Relaxed structures from a DFT study of CH2OH adsorbed on Ir(211) precovered with 1.6 (Cp) per nm²

They can include metastable forms and reference structures, such as a clean host or a free molecule. Learned potentials proposed many of the starting structures, and made any amorphous part.

A slab (C16H18Ir120O), relaxed in rev-vdW-DF2 with the first 60 atoms held:
155
Lattice="13.643 0 0 -2.7286 13.3674 0 0 0 25" pbc="T T F"
Ir 6.822 0 6
Ir -0.273 1.337 6
Ir 6.276 2.674 6
Ir -0.819 4.01 6
Ir 5.73 5.347 6
Ir -1.364 6.684 6
Ir 5.184 8.02 6
Ir -1.91 9.357 6
Ir 4.639 10.694 6
Ir -2.456 12.031 6
Ir 2.183 0.446 6.788
Ir 8.732 1.782 6.788
Ir 1.637 3.119 6.788
Ir 8.186 4.456 6.788
Ir 1.091 5.792 6.788
Ir 7.64 7.129 6.788
Ir 0.546 8.466 6.788
Ir 7.094 9.803 6.788
Ir 0 11.139 6.788
Ir 6.549 12.476 6.788
Ir 11.187 0.891 7.575
Ir 4.093 2.228 7.575
Ir 10.642 3.565 7.575
Ir 3.547 4.901 7.575
Ir 10.096 6.238 7.575
Ir 3.002 7.575 7.575
Ir 9.55 8.912 7.575
Ir 2.456 10.248 7.575
Ir 9.004 11.585 7.575
Ir 1.91 12.922 7.575
Ir 0 0 8.363
Ir 6.549 1.337 8.363
Ir -0.546 2.674 8.363
Ir 6.003 4.01 8.363
Ir -1.091 5.347 8.363
Ir 5.457 6.684 8.363
Ir -1.637 8.02 8.363
Ir 4.912 9.357 8.363
Ir -2.183 10.694 8.363
Ir 4.366 12.031 8.363
Ir 9.004 0.446 9.151
Ir 1.91 1.782 9.151
Ir 8.459 3.119 9.151
Ir 1.364 4.456 9.151
Ir 7.913 5.792 9.151
Ir 0.819 7.129 9.151
Ir 7.367 8.466 9.151
Ir 0.273 9.803 9.151
Ir 6.822 11.139 9.151
Ir -0.273 12.476 9.151
Ir 4.366 0.891 9.938
Ir 10.914 2.228 9.938
Ir 3.82 3.565 9.938
Ir 10.369 4.901 9.938
Ir 3.274 6.238 9.938
Ir 9.823 7.575 9.938
Ir 2.729 8.912 9.938
Ir 9.277 10.248 9.938
Ir 2.183 11.585 9.938
Ir 8.732 12.922 9.938
Ir 13.34 1.325 10.716
Ir 6.25 2.674 10.716
Ir 12.796 4.014 10.722
Ir 5.707 5.348 10.725
Ir 12.258 6.685 10.724
Ir 5.163 8.016 10.727
Ir 11.706 9.346 10.735
Ir 4.614 10.676 10.717
Ir 11.16 12.026 10.72
Ir 4.067 13.364 10.709
Ir 2.147 0.438 11.45
Ir -0.026 11.125 11.45
Ir 8.701 1.78 11.453
Ir 1.603 3.121 11.46
Ir 8.161 4.461 11.46
Ir 1.066 5.801 11.481
Ir 7.623 7.133 11.478
Ir 0.528 8.453 11.482
Ir 7.078 9.784 11.476
Ir 6.517 12.464 11.46
Ir 1.916 12.911 12.246
Ir 11.176 0.918 12.289
Ir 4.097 2.233 12.253
Ir 10.644 3.568 12.277
Ir 3.556 4.922 12.281
Ir 10.104 6.239 12.324
Ir 3.004 7.575 12.288
Ir 9.553 8.902 12.288
Ir 2.466 10.246 12.307
Ir 9.014 11.569 12.279
Ir 6.531 1.329 13.119
Ir 13.097 2.665 13.09
Ir 5.998 4.009 13.148
Ir -1.089 5.356 13.11
Ir 5.459 6.687 13.128
Ir -1.629 8.027 13.136
Ir 4.918 9.351 13.129
Ir -2.18 10.695 13.132
Ir 4.361 12.025 13.097
Ir 10.914 13.362 13.152
Ir 8.976 0.44 13.778
Ir 1.882 1.773 13.783
Ir 8.401 3.091 13.753
Ir 1.348 4.413 13.762
Ir 7.882 5.756 13.767
Ir 0.25 9.846 13.766
Ir 6.776 11.165 13.76
Ir -0.313 12.482 13.772
Ir 0.765 7.113 13.912
Ir 7.304 8.461 13.908
Ir 4.265 0.868 14.535
Ir 3.732 3.512 14.496
Ir 2.103 11.599 14.531
Ir 8.629 12.896 14.488
Ir 10.877 2.173 14.635
Ir 10.318 4.848 14.565
Ir 3.204 6.174 14.562
Ir 9.736 7.542 14.564
Ir 2.646 8.918 14.559
Ir 9.186 10.274 14.558
H 4.032 12.609 15.828
C 0.975 7.16 16.096
C 7.492 8.522 16.087
H -0.403 3.18 16.174
C 5.3 0.533 16.292
C 12.159 3.244 16.28
O 3.154 12.545 16.284
C 11.413 4.521 16.37
C 2.071 6.176 16.391
C 8.574 7.526 16.376
C 1.598 8.494 16.387
C 8.13 9.848 16.384
H 6.109 1.259 16.456
H -0.024 6.964 16.505
H 6.488 8.327 16.486
C 9.975 2.678 16.643
C 10.022 4.166 16.593
C 11.318 2.165 16.721
H 11.896 5.437 16.717
H 8.33 6.521 16.719
C 3.299 6.882 16.655
C 9.81 8.212 16.659
C 3.005 8.327 16.653
H 1.005 9.34 16.739
C 9.533 9.66 16.658
H 7.546 10.697 16.739
H 1.857 5.17 16.754
H 9.088 2.118 16.933
H 4.582 0.532 17.125
H 11.644 1.202 17.111
H 9.307 4.766 17.158
H 4.165 6.458 17.164
H 10.662 7.782 17.187
H 3.633 9.058 17.163
H 10.176 10.383 17.161

A slab (C16H18Ir120O), relaxed in rev-vdW-DF2 with the first 60 atoms held:
155
Lattice="13.643 0 0 -2.7286 13.3674 0 0 0 25" pbc="T T F"
Ir 6.822 0 6
Ir -0.273 1.337 6
Ir 6.276 2.674 6
Ir -0.819 4.01 6
Ir 5.73 5.347 6
Ir -1.364 6.684 6
Ir 5.184 8.02 6
Ir -1.91 9.357 6
Ir 4.639 10.694 6
Ir -2.456 12.031 6
Ir 2.183 0.446 6.788
Ir 8.732 1.782 6.788
Ir 1.637 3.119 6.788
Ir 8.186 4.456 6.788
Ir 1.091 5.792 6.788
Ir 7.64 7.129 6.788
Ir 0.546 8.466 6.788
Ir 7.094 9.803 6.788
Ir 0 11.139 6.788
Ir 6.549 12.476 6.788
Ir 11.187 0.891 7.575
Ir 4.093 2.228 7.575
Ir 10.642 3.565 7.575
Ir 3.547 4.901 7.575
Ir 10.096 6.238 7.575
Ir 3.002 7.575 7.575
Ir 9.55 8.912 7.575
Ir 2.456 10.248 7.575
Ir 9.004 11.585 7.575
Ir 1.91 12.922 7.575
Ir 0 0 8.363
Ir 6.549 1.337 8.363
Ir -0.546 2.674 8.363
Ir 6.003 4.01 8.363
Ir -1.091 5.347 8.363
Ir 5.457 6.684 8.363
Ir -1.637 8.02 8.363
Ir 4.912 9.357 8.363
Ir -2.183 10.694 8.363
Ir 4.366 12.031 8.363
Ir 9.004 0.446 9.151
Ir 1.91 1.782 9.151
Ir 8.459 3.119 9.151
Ir 1.364 4.456 9.151
Ir 7.913 5.792 9.151
Ir 0.819 7.129 9.151
Ir 7.367 8.466 9.151
Ir 0.273 9.803 9.151
Ir 6.822 11.139 9.151
Ir -0.273 12.476 9.151
Ir 4.366 0.891 9.938
Ir 10.914 2.228 9.938
Ir 3.82 3.565 9.938
Ir 10.369 4.901 9.938
Ir 3.274 6.238 9.938
Ir 9.823 7.575 9.938
Ir 2.729 8.912 9.938
Ir 9.277 10.248 9.938
Ir 2.183 11.585 9.938
Ir 8.732 12.922 9.938
Ir 6.799 0.001 10.715
Ir 13.342 1.341 10.726
Ir 6.255 2.673 10.724
Ir 12.801 4.007 10.732
Ir 5.705 5.337 10.729
Ir 12.254 6.675 10.726
Ir 5.159 8.015 10.717
Ir 11.703 9.347 10.716
Ir 4.612 10.681 10.711
Ir 11.159 12.029 10.716
Ir 2.155 0.453 11.454
Ir 8.705 1.786 11.485
Ir 1.612 3.127 11.479
Ir 8.168 4.44 11.477
Ir 1.071 5.774 11.48
Ir 7.619 7.118 11.452
Ir 0.513 8.451 11.456
Ir 7.066 9.798 11.452
Ir -0.034 11.135 11.451
Ir 6.522 12.478 11.465
Ir 1.923 12.927 12.247
Ir 11.193 0.891 12.323
Ir 4.101 2.248 12.299
Ir 10.644 3.553 12.287
Ir 3.549 4.902 12.29
Ir 10.107 6.224 12.282
Ir 3.012 7.553 12.276
Ir 9.542 8.937 12.29
Ir 2.455 10.257 12.269
Ir 9.004 11.589 12.273
Ir 0.008 0 13.111
Ir 6.536 1.338 13.113
Ir -0.547 2.679 13.134
Ir 6.007 4.014 13.131
Ir -1.087 5.346 13.129
Ir 5.453 6.681 13.123
Ir 11.999 8.026 13.14
Ir 4.909 9.341 13.146
Ir -2.175 10.692 13.095
Ir 4.368 12.019 13.109
Ir 8.974 0.407 13.775
Ir 1.885 1.746 13.768
Ir 7.87 5.818 13.758
Ir 0.774 7.164 13.761
Ir 7.34 8.458 13.771
Ir 0.259 9.815 13.776
Ir 6.769 11.115 13.755
Ir -0.296 12.465 13.771
Ir 8.394 3.114 13.912
Ir 1.306 4.442 13.913
Ir 4.274 0.818 14.537
Ir 9.723 7.551 14.49
Ir 2.627 8.912 14.493
Ir 2.117 11.539 14.536
Ir 10.824 2.196 14.564
Ir 3.744 3.52 14.562
Ir 10.277 4.928 14.559
Ir 3.179 6.264 14.559
Ir 9.24 10.195 14.634
Ir 8.693 12.871 14.56
H 4.048 12.587 15.811
C 8.589 3.184 16.092
C 1.511 4.491 16.096
H -2.033 11.143 16.175
C 5.302 0.482 16.296
C 10.529 11.231 16.27
O 3.181 12.51 16.289
C 9.673 2.188 16.38
C 2.609 3.51 16.388
C 9.228 4.51 16.387
C 2.13 5.827 16.386
C 9.816 12.528 16.352
H 6.095 1.224 16.473
H 7.589 2.999 16.504
H 0.509 4.285 16.495
C 8.332 10.726 16.646
C 8.418 12.212 16.594
H 13.058 0.07 16.672
H 9.434 1.184 16.729
H 2.395 2.502 16.744
C 10.91 2.876 16.656
C 3.835 4.221 16.655
C 10.632 4.324 16.658
H 8.643 5.359 16.741
C 3.536 5.663 16.655
H 1.533 6.669 16.74
C 9.661 10.178 16.724
H 7.428 10.188 16.927
H 4.581 0.465 17.128
H 9.96 9.21 17.12
H 11.764 2.443 17.181
H 4.702 3.803 17.169
H 11.271 5.047 17.165
H 4.167 6.396 17.159
H 7.732 12.83 17.174
